DFT results

TM gives tetragonal rutile VO2 a density of electronic states g(E) within roughly 0.4 eV on either side of the Fermi level of 0.478 states/eV per atom, a spin polarization near the Fermi level of 92.86 % and a maximum local spin moment of 1.051 μB.